Calculated properties

Task: estimate the HSE06 on r²SCAN geometries result for Se_As at the Ga core of the 90° Shockley partial dislocation in gallium(III) arsenide (space group F-43m, cubic) (Burgers vector 1/6⟨112⟩, line along ⟨110⟩, glide plane (111), core structure: glide set, with the double-period reconstruction, one defect per 16.0 Å of line) (remark: not checked against measurements).
Answer: most stable charge state at the dislocation core with the Fermi level at mid-gap 1 e and most stable charge state in the bulk with the Fermi level at mid-gap 1 e

Q: What does r²SCAN+rVV10//rev-vdW-DF2 give for AlH₃–N(CH₃)₃ bond cleavage in adsorbed AlH₃(N(CH₃)₃) on Ir(111) precovered by 6.8 Cl/nm², giving AlH₃* + N(CH₃)₃* (in-plane cell area 1.03 nm²) (remark: the same calculation in rev-vdW-DF2 missed its lab check on clean surfaces' barriers; an adsorbed state may be short-lived; it may split as it lands; only an estimate, as no saddle converged)?
A: The activation energy from the adsorbed reactant is 2.29 eV.

Q: What does ωB97M-V/SMD//B3LYP-D4 give for the aqueous cleavage of the Si-O bond of SiF₂-O in the ring SiF₂O(SiH₂O) (a cluster model of strained SiO₂) by HF with H₃O⁺ (3 extra explicit H2O, [preassociated etchant] = 1 M, associative mechanism) (remark: this method missed its lab check; rough, as its top isn't a saddle)?
A: The ΔG‡ at 25 °C (maximum rise in G from the reactants or any prior minimum) is 33.2 kJ mol⁻¹ and the base-10 logarithm of the per-bond Eyring rate in s⁻¹ at 25 °C and a pre-associated etchant concentration of 1 mol L⁻¹ is 7.0.

Q: What does GGA-PBEsol give for the band of the antisymmetric C-H stretch of CH3 bonded to O (4 modes per cell) at the reacting site after the step O-Hf(OMe)3* → O-HfH(OMe)2* + H2C=O (earlier: Hf(OMe)4 monomer binds at O-H and loses OMe as MeOH) on hydroxylated α-cristobalite SiO₂(101) (single silanols, 4.9 OH/nm²) (in-plane cell area of 1.6 nm²) (remark: such values missed their lab check in r2SCAN+rVV10; another conformer than in r2SCAN+rVV10; the product may have lower forms)?
A: The intensity-weighted ⟨ν̃_harm⟩ is 3005 1/cm.

Q: What does TASK on r²SCAN+rVV10 geometries give for nitrogen-doped 2H-MoTe₂ (P63/mmc) at a doping level of 4.1×10²⁰ atoms/cm³ (1.56% Te-site substitution) (layered bulk, neutral dopants in a periodic supercell, undoped r2SCAN+rVV10 lattice parameters, without SOC) (remark: not checked against measurements; its carriers are neither clearly free nor bound)?
A: The doping-induced conduction band edge shift (aligned at the host cores) is 0.046 eV, the spectral weight P_Km(k) of the conduction band edge state is 88 %, the N character of the CBM is 0.1 % and the minority-minus-majority spin splitting of the conduction band minimum (CBM) is 0.024 eV.

Q: What does HSE06-D3(BJ) on r²SCAN+rVV10 geometries give for a single Si atom on suspended single-layer h-BN containing a double vacancy (remark: r2SCAN+rVV10 missed the one such barrier measured; partly strain, at r2SCAN+rVV10's lattice constant)?
A: The E(TS) − E(sheet) − E(free atom) for passage through the sheet is -8.73 eV and the energy relative to an adatom on the pristine sheet, at the transition state for passing through is -7.95 eV.

Q: What does RPBE on rescaled r²SCAN geometries give for an excess boron atom in a-Ti₄₂Si₈N₅₀ (mean of the supercells, without zero-point correction) (remark: not checked against measurements; a most stable site has a host atom moved to another place, and a lower one may have been missed; the glass itself settled at a site, which makes this unsure; a cell of the glass isn't fully settled; the settled glass's own saddles weren't calculated, which makes the barrier unsure; an unconverged hop may be higher; for H in metallic glasses such barriers are mostly above the measured ones; a learned potential made the glass)?
A: The diffusion activation energy E_D is 2.88 eV.

Q: What does HSE06 on r²SCAN geometries give for an In atom (bonded to 6 O; 3.91 Å from the defect) at interstitial H (charge -1; as H on metal; nearest metals In at 1.7 Å, In at 3.0 Å, Ga at 3.1 Å, Ga at 3.3 Å and Ga at 3.6 Å) in amorphous In-Ga-Zn oxide (In:Ga:Zn = 2:3:1) (remark: such values missed their lab check, which had only other elements; a learned potential made the glass; usually not the lowest form at this charge)?
A: The ¹¹⁵In NMR quadrupolar coupling parameter C_Q is -91 MHz.

Q: What does ωB97X-D3(BJ) give for the gas-phase protonolysis TS for Rh(CH₂CHCH₂)(CO)₂ + PH₃ → Rh(PH₂)(CO)₂ + CH₃CHCH₂ (singlet pathway, elementary step 1 of 2)?
A: The d(H–C) for the bond formed by the reaction is 2.63 Å and the MBO of the H–C bond that forms in the reaction is 0.00.

Q: What does r²SCAN give for an interstitial Ni in organosilicate glass (SiCOH) with CH₂ making up a quarter of the inter-silicon bridges (total cell charge 0, mean over cells of the lowest-energy site) (remark: this method missed its lab check; the glass is a bond-switching model)?
A: The distance between Ni and the closest atom is 1.59 Å.

Task: estimate the r²SCAN+rVV10 result for the reaction NH3(g) → NH2* + H* (dissociative adsorption; NH2 goes to the Al atom and H to the N atom) at two top atoms that face each other across a trough (bare Al and bare N) on AlN(10-10) surface without adsorbates (A = 1.23 nm² per surface cell).
Answer: r(N-Al), bond formed, in the product geometry 1.85 Å and r(H-N), bond formed, in the product geometry 1.04 Å

Task: estimate the ωB97X-D3(BJ) result for the reactant adduct in the vapor-phase ligand-exchange step TiH₃F + BH₃ → TiH₄ + BH₂F (spin singlet).
Answer: Mayer bond order of the extra hydrogen–boron bond connecting the two reactant fragments 0.71 and Σq_Hirshfeld (atoms of reactant 1) 0.10 e

Task: estimate the HSE06 ΔSCF on r²SCAN geometries result for a complex of an yttrium-for-lanthanum substitution and a lanthanum vacancy in A-lanthana (charge -3, atom: O with 1 Y at 2.19 Å and 2 La at 2.28 Å, 2.2 Å from the defect) (remark: such values missed their lab check).
Answer: O 1s core-level shift relative to the same site in the perfect crystal -0.68 eV and O 1s XPS chemical shift vs. the mean of all oxygen sites in the defect-free crystal -0.55 eV

Q: What does r²SCAN ΔSCF give for a complex of a carbon-for-oxygen substitution and a gallium-for-hafnium substitution in HZO (space group Pc, monoclinic) (polar orthorhombic phase, Hf and Zr in alternate (001) planes, charge -3, on the O site with 2 Hf at 2.12 to 2.24 Å and 2 Zr at 2.15 to 2.26 Å, atom: Ga with 1 C at 1.94 Å and 4 O at 1.94 to 2.44 Å, part of the defect) (remark: such values missed their lab check, which had only other elements)?
A: The Ga 2p core-level shift with respect to Ga_Hf in the -1 charge state is -1.05 eV, the Ga 2p BE shift due to initial-state effects, relative to the Ga-on-Hf defect at q = -1 is -0.69 eV and the final-state contribution to the Ga 2p core-level shift relative to Ga on the Hf site in charge state -1 is -0.36 eV.

Q: What does r²SCAN give for a Ga atom (bonded to 5 O; 3.85 Å from the defect) at an O vacancy holding one H (charge -1; as H on metal; the missing O was bonded to 2 In and 1 Ga; nearest metals Ga at 1.5 Å, In at 2.0 Å, In at 2.6 Å, In at 3.2 Å and Ga at 3.2 Å) in a-InGaO (In:Ga = 2:1) (remark: not checked against measurements; a learned potential made the glass; it may ionize in a larger cell; metals trap two of the electrons, and in HSE06 such forms are almost never as stable as charge +1; without the cell's charged background, about 0.2 eV higher per unit of positive charge; with the core hole its sign may differ)?
A: The initial-state contribution to the Ga 1s binding energy shift from the average over Ga atoms in the defect-free film is -0.27 eV and the defect-induced initial-state shift in the Ga 1s binding energy of the same atom is -0.12 eV.

Task: estimate the r²SCAN result for interstitial phosphorus (Pᵢ) diffusion in iridium monosilicide (space group Pnma, orthorhombic) (equilibrium configuration P replacing Si (host Si ejected), highest transition state on the [010] path, 5 Ir and 3 Si nearest neighbours, Si sublattice displaced off ideal sites).
Answer: nearest P–Ir separation 2.28 Å, nearest P–Si separation 2.36 Å, distance from P to the nearest ideal Si lattice site (vacant) 1.14 Å and jump length λ of the phosphorus atom 0.84 Å

Q: What does DFT-LDA give for perovskite-structured KNbO₃ ((111) film at +2% biaxial strain, space group Cm, pseudocubic axes a ≤ b ≤ c, single domain at 0 K and fixed strain) (remark: the same calculation in r2SCAN+rVV10 missed its lab check; the cell is polar, so this may be a frozen ferroelectric's response)?
A: The average static dielectric constant is 48.3, the static ε_r perpendicular to the film surface is 47.0, the zero-frequency relative permittivity along a is 43.0, the static permittivity in the b direction is 50.9 and the c-axis static dielectric constant is 50.9.

Task: estimate the r²SCAN with semicore states result for a Ga atom (bonded to 5 O at 1.81 to 2.20 Å) in amorphous In-Ga oxide (In:Ga = 1:5) (defect-free, quenched sample 5) (remark: such values missed their lab check; a learned potential made the glass; the sign means little, as η is near 1).
Answer: C_Q(⁷¹Ga) -24.5 MHz

Q: What does CCSD(T)//ωB97X-D3(BJ) give for the gas-phase oxidative addition Pt(CH3)2(CO)2 + CH3OH → PtH(CH3O)(CH3)2(CO)2 (remark: the same calculation in ωB97M-V missed its lab check on transition metals' reaction enthalpies; the path may end in a higher isomer of the product)?
A: The Δ_rH(298 K) is 114.7 kJ mol⁻¹.

Q: What does rev-vdW-DF2 give for the reaction Ru(C2H5)Cp(CO)2* → Ru(C2H5)Cp(CO)* + CO* on Ru(10-15) precovered with 4.1 C2H5 per nm² (in-plane cell area 1.69 nm²) (remark: this method missed its lab check on clean surfaces' barriers; it binds differently on the clean surface)?
A: The difference in gas-referenced transition-state energy between the covered and clean surfaces (covered − clean) is 1.41 eV.

Task: estimate the optB88-vdW//rev-vdW-DF2 result for the reaction SiH3CH3* → CH3* + SiH3* on Ru/Si-terminated CsCl-type RuSi(110) precovered with 2.1 tmm per nm² (0.97 nm² cell, tmm: trimethylenemethane) (remark: the same calculation in rev-vdW-DF2 missed its lab check on clean surfaces' barriers; it may split as it lands; the surface itself rearranges).
Answer: activation energy from the adsorbed reactant 2.11 eV

Q: What does r²SCAN+rVV10 give for the etch step (*Ge)Ge(OH)3 + H2O(g) + NH3(g) → *GeH + Ge(OH)4(g) + NH3(g) (H2O breaking the last Ge-Ge back bond, with NH3 as the proton's relay; once the site has reacted with 2 H2O) on Ge(111) with a monolayer of H (one on each outermost Ge atom) (simulation cell of 1.25 nm²) (remark: may include the relief of strain in an etched pit)?
A: The change in outward dipole moment per cell after the reaction step and removal of any gaseous product, relative to the surface before the step is 0.00 e Å.

Q: What does transition-state theory on rev-vdW-DF2 on r²SCAN+rVV10 geometries give for one H2S molecule on free-standing graphene with a ten-atom hole (two fused rings) whose 8 rim atoms each carry one H (remark: not checked against measurements; a lower path may be missing; rough, by a factor of ten or more; no tunnelling)?
A: The base-10 logarithm of the membrane-crossing rate per opening in s⁻¹ from the gas phase at 1 bar and 25 °C is -0.6 and the base-10 logarithm of the membrane-crossing rate per opening in s⁻¹ from the gas phase at 1 bar and 400 °C is 2.8.

Task: estimate the r²SCAN-D4/SMD//B3LYP-D4 with no outer waters result for the aqueous conversion of [Zr(C3H3O4)(OH)(H2O)4]²⁺ (pentagonal bipyramidal, singlet, ligand bound by 2 carboxyl O, protonated at carboxyl O) to [Zr(C3H3O4)(OH)(H2O)5]²⁺ (dodecahedral, singlet, ligand bound by 2 carboxyl O, protonated at carboxyl O) (balanced by liquid water; ligand, in any protonation state: malonate) (remark: not checked against measurements).
Answer: standard Gibbs free energy change at 25 °C 2.1 kJ mol⁻¹

Q: What does PBEsol on r²SCAN geometries give for cadmium diffusion via vacancies in nickel monoaluminide (space group Pm-3m, cubic) (substitutional on the Al site, paired with V_Al) (remark: not checked against measurements; an upper bound; activation energies built on it missed their lab check)?
A: The migration energy for three-dimensional diffusion is 2.16 eV and the energy of the highest solute–vacancy exchange transition state above the lowest-energy solute–vacancy pair is 1.85 eV.

Task: estimate the DD-PBE0 on HSE06 geometries result for a complex of an aluminum-for-gallium substitution and a manganese-for-gallium substitution in gallium(III) nitride (charge 0, spin 2, about Cs symmetry, nucleus: Mn with 4 N at 1.95 to 2.02 Å, part of the defect and with the most spin) (remark: transition-metal guests' couplings missed their lab check; the orbital term is left out, and may be large).
Answer: isotropic hyperfine constant a of ⁵⁵Mn -95.7 MHz and axial hyperfine constant b(⁵⁵Mn) (A∥ = A_iso + 2b) 19.9 MHz

Q: What does r²SCAN give for the 18 In atoms in amorphous In-Ga-Zn oxide (In:Ga:Zn = 1:1:2) (defect-free, quenched sample 7) (remark: not checked against measurements; a learned potential made the glass)?
A: The atom-to-atom spread (1σ) of the initial-state In 1s shift is 0.29 eV, the lowest In 1s core-electron binding energy (CEBE) shift from the site average in the initial-state picture is -0.49 eV and the maximum initial-state In 1s binding-energy shift relative to the mean over these atoms is 0.64 eV.

Task: estimate the r²SCAN+rVV10 result for oxygen vacancy near the a-HfO₂/a-SiO₂ interface (model 2) (5.3 Å into the amorphous SiO2 from interface 1, total charge 0, reaction: Si-Si + H2 → Si-H + H-Si) (remark: one path at one site in one model; not checked against measurements).
Answer: E_a (forward) 1.81 eV, reverse barrier 2.96 eV and energy change of the reaction (products minus reactants) -1.16 eV

Task: estimate the r²SCAN result for Li on W's site in amorphous Ni55W45 (mean over sites) (remark: not checked against measurements; a learned potential made the glass; only 1 site gave a value; sites were chosen for an easy hop of the host's atom).
Answer: binding energy with an adjacent tungsten vacancy, positive when binding is favorable 0.08 eV and barrier to jump into a neighbouring W vacancy 0.16 eV

Q: What does B3LYP-D4/C-PCM with 12 explicit outer waters give for [Rh(NH₂OH)(H₂O)₅]³⁺(aq) (octahedral, singlet, ligand bound by 1 amine N, protonated at O on N; ligand, in any protonation state: hydroxylamine)?
A: The average Rh–N(amine) bond length is 2.044 Å, the Rh–water bond distance (avg.) is 2.061 Å, the total number of HBs donated to the outer solvating waters is 11 and the count of accepted hydrogen bonds from outer-sphere water is 4.

Q: What does HSE06 on r²SCAN geometries give for a Ga atom (bonded to 4 O; 2.57 Å from the defect) at interstitial H (charge -1; as H on metal; nearest metals Ga at 1.5 Å, Ga at 2.6 Å, Ga at 2.9 Å, In at 2.9 Å and Ga at 3.0 Å) in a-InGaO (In:Ga = 1:1) (remark: such values missed their lab check; a learned potential made the glass; usually not the lowest form at this charge; includes a lasting rearrangement of the glass)?
A: The C_Q(⁷¹Ga) is 35.8 MHz.

Task: estimate the collision-limit rate theory on CCSD(T)//ωB97X-D3(BJ) result for the gas-phase reaction ScH₂Br + H₂ → ScH₃ + HBr (remark: the same calculation in ωB97M-V missed its lab check on rates; no saddle was found, and the real rate may be far lower).
Answer: log10 of an upper limit on the rate constant (cm³ molecule⁻¹ s⁻¹) at 100 °C in the high-pressure limit -40.4, log10 of an upper limit on the rate constant (cm³ molecule⁻¹ s⁻¹) at 200 °C in the high-pressure limit -33.7, log10 of an upper limit on the rate constant (cm³ molecule⁻¹ s⁻¹) at 300 °C in the high-pressure limit -29.4 and log10 of an upper limit on the rate constant (cm³ molecule⁻¹ s⁻¹) at 400 °C in the high-pressure limit -26.3